DFT results

[PBEsol] K2NaScF6, (100) film, about 12 Å thick: electron affinity (EA) = 1.72 eV
[r2SCAN] SrS3 (Aea2), (010) surface, 12.1 Å film: electron affinity (EA) = 3.55 eV